When YTi6Rh3 (Cmcm) is calculated with r2SCAN, the formation energy is -0.57 eV per atom. We ran HSE06 on Mg2ZnO3 (Immm) and found that its calculated band gap is 4.76 eV. When AcPt2Sn2 (C2/m) (no spin) is calculated with r2SCAN, the formation energy is -0.95 eV per atom. We ran r2SCAN on beta-dirubidium oxalate and found that its net magnetic moment is 0.00 μB per atom. When the (110) surface plane of LiPt (Pm-3m) is calculated with r2SCAN+rVV10, the surface energy is 1.61 J/m². When the (101) surface plane of Yb3SiO (Pnma) is calculated with r2SCAN+rVV10, the surface energy is 1.14 J/m². We ran r2SCAN on Cs2Mg(OCN)4 (I-42m) and found that its formation energy is -1.01 eV per atom. We ran r2SCAN on pyrochlore Lu2Pt2O7 and found that its volume is 11.7 Å³ per atom.